DFT results

Formula	Symmetry	Method	a [Å]	Density ρ [g/cm³]	Average nearest-neighbour interatomic distance [Å]
Rb2PdH6	Fm-3m	DFT-HSE06	8.580	2.980	1.947